Simulation summary

[r2SCAN] Ga4Zr8CN3 (P-3m1, no. 164): nearest neighbours (Zr–N) = 2.27 Å, nearest neighbours (Zr–C) = 2.29 Å, nearest neighbours (Zr–Ga) = 2.91 Å
[r2SCAN] Mg2Pd5Zn5 (C2/m): permittivity at 633 nm (ε1) = -12, permittivity at 633 nm (ε2) = 9.5
[r2SCAN+U] Cr2Sc2O7 (C2/m, no. 12): elastic constant (C44) = 54.3 GPa, elastic constant (C55) = 68.2 GPa, elastic constant (C66) = 52.6 GPa, elastic constant (C15) = -17.0 GPa, elastic constant (C25) = 29.6 GPa, elastic constant (C35) = 1.5 GPa
[r2SCAN+rVV10] InTlCs2Br6 (P21/c, no. 14): mean Bader charge (Cs) = 0.87 e, mean Bader charge (Tl) = 0.69 e, mean Bader charge (In) = 1.52 e, mean Bader charge (Br) = -0.66 e
[r2SCAN+rVV10] Cu2Ca3Ge2P4 (P-3m1, no. 164): states at the Fermi level per eV per atom of its element (Ca 3d) = 0.049, states at the Fermi level per eV per atom of its element (Cu 3d) = 0.029, states at the Fermi level per eV per atom of its element (Ge 4s) = 0.019, states at the Fermi level per eV per atom of its element (Ge 4p) = 0.12, states at the Fermi level per eV per atom of its element (P 3p) = 0.064
[r2SCAN] Sn2Ag (I4/mcm, no. 140): shear modulus = 10.8 GPa, Young's modulus = 30.7 GPa, Poisson ratio = 0.42, density = 8.06 g/cm³, hydrostatic bulk modulus = 64.3 GPa, universal anisotropy index = 1.1
[r2SCAN] WVCu6Se8 (F-43m, no. 216): shear modulus = 18.3 GPa, Young's modulus = 47.1 GPa, Poisson ratio = 0.29, density = 5.84 g/cm³, hydrostatic bulk modulus = 37.0 GPa, universal anisotropy index = 0.04
[r2SCAN] Ga4Au3Sr2Si2 (Cmmm, no. 65): shear modulus = 32.6 GPa, Young's modulus = 85.7 GPa, Poisson ratio = 0.31, density = 7.92 g/cm³, hydrostatic bulk modulus = 75.5 GPa, universal anisotropy index = 0.27
[r2SCAN+U] Al2NiLa3O9 (P321, no. 150): states at the Fermi level = 0.018 per eV per atom
[r2SCAN+rVV10] C4H8BNaO4 (C2/c, no. 15): elastic constant (C44) = 7.5 GPa, elastic constant (C55) = 11.3 GPa, elastic constant (C66) = 10.2 GPa, elastic constant (C15) = 0.7 GPa, elastic constant (C25) = -6.5 GPa, elastic constant (C35) = -8.0 GPa
[r2SCAN] Au3Ag4Pt (C2/m, no. 12): permittivity at 633 nm (ε1) = -10, permittivity at 633 nm (ε2) = 9.7
[r2SCAN] GaBa2Ge3 (Fmmm, no. 69): states at the Fermi level per eV per atom of its element (Ba 5d) = 0.54, states at the Fermi level per eV per atom of its element (Ga 4s) = 0.12, states at the Fermi level per eV per atom of its element (Ga 4p) = 0.39, states at the Fermi level per eV per atom of its element (Ge 4s) = 0.13, states at the Fermi level per eV per atom of its element (Ge 4p) = 0.35